First-principles data

| Formula | Case | Theory | Remark | ²⁷Al quadrupolar coupling constant [MHz] | Spin density integrated over the atom's Voronoi cell [electrons] |
|---|---|---|---|---|---|
| AlN | substitutional Ca impurity at the Al site neighboring a substitutional Ge impurity at the Al site (Ca_Al–Ge_Al), charge -1, spin 1/2, about C1 symmetry, nucleus: Al with 4 N at 1.81 to 1.92 Å, 3.28 Å from the atom with the most spin | DD-PBE0 on HSE06 geometries | this charge is never the stable one | -4.88 | 0.012 |